Computed values

According to r2SCAN-D4//ωB97X-D3(BJ), the gas-phase dissociative ionization e⁻ + iPr-amd → CH3CNCH(CH3)2⁺ + NiPr + 2 e⁻ (parent molecule: the neutral radical of the N,N'-diisopropylacetamidinato ligand) (remark: not checked against measurements) has a thermodynamic threshold energy at 0 K of 8.91 eV. At the PBE0-D4//rev-vdW-DF2 level, SiCl₄(cr) (molecular crystal, SG P21/c, 4 f.u./primitive cell, hypothetical packing modeled on the Ge analog) (remark: the same calculation in rev-vdW-DF2 missed its lab check on differences between like compounds) shows a sublimation energy at 0 K without ZPE of 53.2 kJ mol⁻¹, an enthalpy of sublimation at 298 K of 48.3 kJ mol⁻¹ and a DFT-D4 dispersion term in the electronic sublimation energy of 62.1 kJ mol⁻¹.